LAK on r2SCAN geometries predicts that an O atom (bonded to 3 Ga at 1.86 to 1.90 Å) in amorphous In-Ga oxide (In:Ga = 1:5) (defect-free, quenched sample 6) (remark: such values missed their lab check; a learned potential made the glass) has a ¹⁷O NMR quadrupolar coupling parameter C_Q of 4.67 MHz.
HSE06 on r2SCAN geometries predicts that a Ga atom (bonded to 5 O; to 4 O without the defect; 2.49 Å from the defect) at interstitial H (charge +1; as a hydroxyl; nearest metals Ga at 2.3 Å, Ga at 2.3 Å, Ga at 2.5 Å, Ga at 2.5 Å and Ga at 3.1 Å) in amorphous-phase Ga2O3 (remark: such values missed their lab check; a learned potential made the glass) has a C_Q(⁷¹Ga) of 7.0 MHz.
HISS + transition-state theory with a kT/h prefactor predicts that a near-interface Ge dangling bond with three Ge–Si back bonds in the SiO2/unstrained Si0.75Ge0.25(001) system (0.5 Å into the Si0.75Ge0.25 from interface 2, total charge 0, reaction: Ge• + HCl → Ge-Cl + H) (remark: one path at one site in one model; the released atom ends up bonded, not free; not checked against measurements) has a common logarithm of the forward rate coefficient in s⁻¹, with zero-point correction, at 125 °C of 0.2, a common logarithm of the forward rate coefficient in s⁻¹, with zero-point correction, at 400 °C of 5.7, a base-10 logarithm of the reverse rate constant (s⁻¹) including zero-point energy at 125 °C of 1.1 and a base-10 logarithm of the reverse rate constant (s⁻¹) including zero-point energy at 400 °C of 6.2.
RPBE on rescaled r2SCAN geometries predicts that argon trapped by the nitrogen vacancy in Ta2N (space group P-31m, No. 162) (the lowest of the inequivalent N sites, Ar next to 4 Ta and 2 N, host Ta displaced off the lattice sites, including the vacancy's formation, Ar taken from Ar gas, removed N referred to the pure element) (remark: not checked against measurements) has a solution energy E_sol excluding zero-point energy of 13.54 eV and a solution energy E_sol with r²SCAN ZPE of 13.59 eV.
PBEsol on r2SCAN geometries predicts that Re incorporated on the Ru sublattice in RuTi (space group Pm-3m, No. 221) (Δμ_i ≤ 0 and vacancy E_f ≥ 0 as the only bounds on the rich limits, no limits from other compounds) (remark: not checked against measurements) has a Re impurity formation energy in the Ru-rich limit, referenced to bulk Re of 0.45 eV and a Re impurity formation energy in the Ti-rich limit, referenced to bulk Re of -1.06 eV.
transition-state theory on r2SCAN+rVV10 with RPBE's prefactor predicts that Ag/Co(0001) (single adatom, 1.5% biaxial compression) (remark: not checked against measurements; only a scale, as the barrier is under 3 kT) has a single-path hopping rate in the most favorable direction at 25 °C of 2.5e+11 s⁻¹, a single-path hopping rate in the most favorable direction at 100 °C of 3.2e+11 s⁻¹, a single-path hopping rate in the most favorable direction at 250 °C of 4.4e+11 s⁻¹ and a single-path hopping rate in the most favorable direction at 400 °C of 5.2e+11 s⁻¹.
DFT-HSE06 gives As incorporated on the Al sublattice in w-AlN (spin magnetic moments of 1 and 0 μB in charge states -3 and -4, respectively) (remark: one charge is never the lowest (negative U); an unsure charge correction; such barriers missed their lab check, and real ones can be far lower) a height of the crossing point above the initial-state minimum in the configuration coordinate diagram, electron capture at q = -3 of 0.19 eV and a Marcus barrier for conduction-band electron capture by the -3 charge state of 0.19 eV.
r2SCAN+rVV10//rev-vdW-DF2 predicts that the reaction Mo(NH2)(PF3)5* → Mo(NH2)(PF3)4* + PF3* on Mo/N-terminated β-Mo2N(001) (remark: the same calculation in rev-vdW-DF2 missed its lab check) has a reaction barrier measured from the adsorbed reactant of 0.72 eV.
DFT-r2SCAN predicts that boron on the carbon sublattice at the C-core 90° Shockley partial dislocation in SiC (space group F-43m, No. 216) (Burgers vector 1/6⟨112⟩, line along ⟨110⟩, glide plane (111), core structure: glide set, with the double-period reconstruction, one defect per 12.3 Å of line) (remark: not checked against measurements) has a charge transition level ε(+1/0) at the dislocation core, relative to the bulk VBM of 0.62 eV, a charge transition level ε(0/-1) at the dislocation core, relative to the bulk VBM of 1.00 eV, a charge transition level ε(+1/0) in the bulk, relative to the VBM of 0.03 eV and a charge transition level ε(0/-1) in the bulk, relative to the VBM of 0.42 eV.
transition-state theory with Eckart tunneling on ωB97M-V//ωB97X-D3(BJ) predicts that the gas-phase conversion of TiBr3I to TiBr2I2 via protonolysis by HI with release of HBr (remark: this method missed its lab check on rates) has a decadic logarithm of the fraction of reactive collisions in the infinite-pressure limit at 100 °C of -13.9, a decadic logarithm of the fraction of reactive collisions in the infinite-pressure limit at 200 °C of -11.7, a decadic logarithm of the fraction of reactive collisions in the infinite-pressure limit at 300 °C of -10.2 and a decadic logarithm of the fraction of reactive collisions in the infinite-pressure limit at 400 °C of -9.1.
HSE06-D3(BJ)//r2SCAN+rVV10 with a CCSD(T) cluster correction predicts that the etch step (*Ge)(*Si)GeF2 + HF(g) → (*Ge)GeF3 + *SiH (HF breaking the Ge-Si back bond; once the site has reacted with 1 HF) on hydrogen-passivated Si0.5Ge0.5(100)-2×1 surface with a single H bonded to every dimer atom (the Ge atom with initial neighbours F 1.75 Å, F 1.77 Å, Si 2.39 Å, Ge 2.43 Å, cleaving its 2.39 Å bond, 1.22 nm² slab cell) (remark: not checked against measurements; one random arrangement of the alloy) has a reactant adsorption energy (negative if bound) of -0.35 eV and a reaction energy ΔE_r (product relative to isolated reactants) of -0.19 eV.
RPBE//rev-vdW-DF2 predicts that NH3 adsorbed on a (10-15) ruthenium surface already carrying 1.8 ethylcyclopentadienyl ligands per square nanometer (periodic surface cell of 1.69 square nanometres) (remark: the same calculation in rev-vdW-DF2 missed its lab check on clean surfaces; the clean surface's cell may differ in width) has an adsorption energy difference from the bare surface (positive if weaker) of 0.57 eV.
rev-vdW-DF2 gives WCl5 on Si-terminated tetragonal WSi2(112) with 5.6 preadsorbed I atoms per nm² (periodic surface cell of 1.24 square nanometres) (remark: the layer has a lower arrangement that the search missed; may include a further rebuilding of the surface; a rough estimate, and no saddle; the path's top lies elsewhere) a ΔE_pen of the molecule through the layer, relative to the free gas-phase molecule of 0.50 eV.
r2SCAN+rVV10 predicts that a Ti atom (in Cl3Ti; bonded to 3 Cl, and to S of the surface) of the adsorbed product of the step S-H* + TiCl4 → S-TiCl3* + HCl on zinc-blende ZnS(110), with one H2S for each top Zn, a third of them split into SH and H (coverage 0.82 per nm²) (remark: the surface is metastable, as it has a lower form; the product may have lower forms) has a shortest Ti–Cl bond of 2.18 Å, a longest Ti–Cl bond length of 2.22 Å, an adsorbate–surface Ti–S bond length of 2.20 Å and a z − z(top heavy atom of the adsorbate-free surface) of 1.7 Å.
r2SCAN-D4//ωB97X-D3(BJ) gives the gas-phase dissociative ionization e⁻ + Hf(NMe2)3(OAc) → Hf(NMe2)2(OAc)⁺ + NMe2 + 2 e⁻ (remark: not checked against measurements) a thermochemical reaction threshold ΔE(0 K) of 8.82 eV.
transition-state theory on r2SCAN+rVV10 gives one Kr atom in vitreous LaAlO3 (at one cell's bottleneck, in a ring of 5 Al and 5 O atoms, centred 1.62 Å from the nearest atom of the undisturbed glass, closest contact Kr to O 2.56 Å) (remark: not checked against measurements; a learned potential made the glass; bonds of the glass change; a lower path may be missing; uncertain by an order of magnitude or more; a real film may be far more permeable) a log10 of that cell's dilute-gas permeability in mol/(m s Pa) at 25 °C of -90.0, a log10 of that cell's dilute-gas permeability in mol/(m s Pa) at 200 °C of -62.1 and a log10 of that cell's dilute-gas permeability in mol/(m s Pa) at 400 °C of -48.0.